Task: estimate the PBEsol result for Au5In2 (space group Cccm).
Answer: average volume per atom 19 Å3/atom

Q: What does r2SCAN+rVV10 give for CSe2 (carbon diselenide) (space group P42/mnm)?
A: The average volume per atom is 30 Å3/atom.

Q: What does HSE06 give for B5AlN4P2 (space group R3) (+0.5% biaxial strain in the (0001) plane)?
A: The average volume per atom is 9 Å3/atom.

Q: What does r2SCAN give for TiW6Al (space group P4/mmm)?
A: The average volume per atom is 16 Å3/atom.